Computed values

When orthorhombic AuI in Cmme is calculated with r²SCAN+rVV10, averaged at 300 K, the average effective mass of holes is 0.42 m_0.